First-principles data

Crystal; Space group; Case; Functional; Remark; Result
reaction Ir(cod)(Cp)* → Ir(cyclo[CCH2CH2CHCHCH2CH2CH])(Cp)* + H* on Ir(111) precovered with 5.6 NH per nm²; -; 1.61 nm² cell, cod: 1,5-cyclooctadiene; rev-vdW-DF2; "this method missed its lab check on clean surfaces' barriers; the layer has a lower arrangement that the search missed; the layer rearranges into a higher form than its reference, and a lower one may exist; the search may have missed a lower arrangement of the layer; it binds differently on the clean surface"; ΔΔE_TS (covered − clean, each vs. gas phase) 1.18 eV
zinc-blende AlP; F-43m; interstitial B, charge +1; r2SCAN + T-matrix; "not checked against measurements; the defect's scattering is probably a little low; a charged defect's resonance can depend on the cell's size"; lowest resonant phonon-scattering frequency, sharp or broad, from the scattering phase shifts 2.9 THz
amorphous Si4O5N2; -; reaction Si-N + HBr → Si-Br + H-N of one molecule with one Si-N bond, at one 1.73 Å bond picked as typical, with the attacked Si bonded to 2 O and 2 N, and the leaving N to 3 Si at angles of 107° and 129° to the bond; r2SCAN+rVV10; "a learned potential made the glass; the highest of 2 saddles; the attacked bond doesn't fully break"; zero-point energy (ZPE) contribution to the transition state energy, referenced to the isolated molecule and the empty glass 0.02 eV
MgO(100) after 5.7 per nm² O-to-2 Cl replacements on the bare surface; -; recoil ejection of MgCl from the surface, kick along the outward normal to the group MgCl as a whole with ligands that it shared with its neighbours, which has 5 Mg-Cl and 1 Cl-Mg bonds to the surface and whose Mg lies 1.42 Å below the highest atom, 1.41 nm² cell at 0 K; r2SCAN molecular dynamics; not checked against measurements; "estimated outward kinetic energy of the ejected MgCl2 after a recoil of 7.92 eV 0.22 eV; estimated outward kinetic energy of the ejected MgCl2 after a recoil of 8.684 eV 1.54 eV; estimated outward kinetic energy of the ejected MgCl2 after a recoil of 10.86 eV 2.73 eV"
hexagonal La2O3; #164; Al_La-Va_O complex, charge -2, spin 1, on the O site with 4 La at a mean 2.39 Å, about C1 symmetry, nucleus: O with 4 La at 2.32 to 2.43 Å, 4.65 Å from the atom with the most spin, mean of 2 alike; r2SCAN on HSE06 geometries; "the ground state is unsure; probably depends on the cell's size; in a test radical the isotropic part was over 25% off the all-electron value"; "¹⁷O hyperfine coupling (Axx + Ayy + Azz)/3 -2.35 MHz; anisotropic ¹⁷O hyperfine coupling constant b (A∥ = a + 2b) -1.97 MHz"
HfSi2; #63; substrate-free layer, 0.47 nm thick, parallel to the (110) plane, 8 atomic layers, both faces Si-terminated and cut 0.38 Å above the next Si layer, 300 K, current along [001]; RPBE on rescaled r2SCAN geometries; not checked against measurements; "ballistic conductance per unit width for a Fermi level shift of -0.2 eV 3.70 G₀/nm; ballistic conductance per unit width for a Fermi level shift of -0.1 eV 3.99 G₀/nm; ballistic conductance per unit width for a Fermi level shift of +0.1 eV 4.80 G₀/nm; ballistic conductance per unit width for a Fermi level shift of +0.2 eV 5.23 G₀/nm"
quartz (SiO2); #154; Tc_Si center, charge 0, spin 1/2, about C2 symmetry, nucleus: O with 1 Si at 1.62 Å and 1 Tc at 1.86 Å, 1.86 Å from the atom with the most spin, mean of 2 alike; DD-PBE0 on HSE06 geometries; the ground state is unsure; "¹⁷O hyperfine coupling (Axx + Ayy + Azz)/3 -5.35 MHz; anisotropic ¹⁷O hyperfine coupling constant b (A∥ = a + 2b) -10.4 MHz; CQ(¹⁷O) -5.15 MHz; Voronoi spin population of the atom 0.049 electrons"
unmodified aluminum (111); -; ordered monolayer of the phosphonic acid C12H24F3O3P (R-PO(OH)2 → RPO3H* + ½ H2, R = 12,12,12-trifluorododecyl), 4.15 molecules per nm², 2 per cell; optB88-vdW on rev-vdW-DF2 geometries; "not checked against measurements; a thicker slab binds a little more weakly"; reaction energy per molecule relative to the uncoated surface and gas-phase molecules (negative = favorable) -4.06 eV